InNa<sub>26</sub>Nb<sub>7</sub>O<sub>32</sub> (P1) | HSE | calculated minimum direct band gap 4.33 eV